| Compound | Case | Theory | Remark | Molecular adsorption energy (negative if bound) [eV] |
|---|---|---|---|---|
| β-Si3N4(0001) with 6.0 OH and 6.0 NH per nm², carrying the product of O-H* + MoOF4 → O-MoOF3* + HF | H2 adsorbed, cell footprint 1.50 nm² | r2SCAN+rVV10 | not checked against measurements; the precursor's own reaction is doubtful; the slab has a lower form | -0.10 |
| amorphous SiO₂ surface with an OH density of 4.1 nm⁻² | butylsilane adsorbed, cell footprint 1.45 nm² | rev-vdW-DF2//r2SCAN+rVV10 | not checked against measurements; one patch of a glass that a learned potential made; the slab has a lower form | -0.67 |
| bare C54-TiSi₂(001) slab | bis(2,4-dimethylpentadienyl)ruthenium adsorbed, cell footprint 1.57 nm² | rev-vdW-DF2//r2SCAN+rVV10 | not checked against measurements; crowded by its periodic images; includes a rearrangement of the surface; the adsorbed molecule has a nearly broken bond; the slab has a lower form | -3.51 |
| amorphous Ta₂O₅ surface with an OH density of 4.7 nm⁻² | tetrakis(dimethylamido)hafnium adsorbed on a full inhibitor layer of ethanol (bound by EtOH + OH* → C2H5O* + H2O; 4.7 per nm²), less one molecule per cell,, cell footprint 1.27 nm² | optB88-vdW//r2SCAN+rVV10 | not checked against measurements; one patch of a glass that a learned potential made; the slab has a lower form | -2.03 |
| pristine Cu(111) | HCOOH adsorbed, cell footprint 0.88 nm² | optB88-vdW//r2SCAN+rVV10 | not checked against measurements | -0.45 |
| pristine Ru(0001) | NH3 adsorbed on a full inhibitor layer of (dimethylamino)trimethylsilane (bound by SiMe3(NMe2) → SiC5H14N* + ½ H2; 1.9 per nm²), cell footprint 1.57 nm² | r2SCAN+rVV10 | this method missed its lab check on layers' densities and losses | -0.83 |
| amorphous Al2O3 with 7.2 OH per nm² | MoO2Cl2 adsorbed on a full inhibitor layer of iodoethane (bound by EtI + H* → C2H5* + HI; 4.5 per nm²), 1.11 nm² cell | rev-vdW-DF2//r2SCAN+rVV10 | not checked against measurements; one patch of a glass that a learned potential made; the slab has a lower form | -0.78 |
| TiN(111), with a full layer of O in the places of the next N, and H on one O in three | trimethoxy(propyl)silane adsorbed, 0.93 nm² cell | RPBE//r2SCAN+rVV10 | not checked against measurements; includes a surface proton's move | 0.06 |
| bare Mo(110) | tricarbonyl(cycloheptatriene)molybdenum adsorbed on a full inhibitor layer of pyridine (bound by pyridine → C5H4N* + ½ H2; 4.6 per nm²), 1.54 nm² cell | rev-vdW-DF2//r2SCAN+rVV10 | not checked against measurements | -0.54 |
| pristine W(110) | MoOF4 adsorbed on a full inhibitor layer of bis(dimethylamino)dimethylsilane (bound by SiMe2(NMe2)2 → SiC4H12N* + C2H6N*; 1.3 per nm²), less one molecule per cell,, cell footprint 1.48 nm² | rev-vdW-DF2//r2SCAN+rVV10 | not checked against measurements | -3.99 |
| amorphous HfO2 with 6.7 OH per nm² | dichlorobis(cyclopentadienyl)hafnium adsorbed on a full inhibitor layer of acetic acid (bound by AcOH + OH* → C2H3O2* + H2O; 6.7 per nm²), less one molecule per cell,, 1.19 nm² cell | r2SCAN+rVV10 | not checked against measurements; a better pose may have been missed; one patch of a glass that a learned potential made | -0.76 |
| amorphous TiO2 with 4.1 OH per nm² | tetrakis(dimethylamido)titanium adsorbed on a full inhibitor layer of (dimethylamino)trimethylsilane (bound by SiMe3(NMe2) + H* → SiC3H9* + C2H7N; 3.4 per nm²), less one molecule per cell,, 1.46 nm² cell | rev-vdW-DF2//r2SCAN+rVV10 | not checked against measurements; one patch of a glass that a learned potential made | -0.72 |
| dimerized Si(100)-(2×1) surface saturated with one Cl atom per dimer atom | GeH4 adsorbed, cell footprint 1.18 nm² | optB88-vdW//r2SCAN+rVV10 | not checked against measurements | -0.19 |